Compound & Space group & Theory & Colour CIELAB (L*) & Colour CIELAB (a*) & Colour CIELAB (b*) & Colour CIELAB (C*) \\
\hline
PdInSn2 & P21/m & r2SCAN meta-GGA & 87 & 0.00 & 0.00 & 0.00 \\